Computed values

| formula | system | method | average Bader charge of 2 Si atoms 1.6 Å from the defect center [e] | average Bader charge of 2 Si atoms 2.6 Å from the defect center [e] | average Bader charge of 4 C atoms 2.6 Å from the defect center [e] | QTAIM charge of a single Si atom 2.7 Å away from the defect centre [e] | QTAIM charge of a single Si atom 2.8 Å away from the defect centre [e] | QTAIM charge of a single C atom 3.5 Å away from the defect centre [e] |
|---|---|---|---|---|---|---|---|---|
| 4H-silicon carbide | N_C-F_i complex, 4H host, defect of charge 0 at the C site having 4 Si atoms 1.89 Å away | r²SCAN | 2.79 | 2.79 | -2.68 | 2.71 | 2.74 | -2.67 |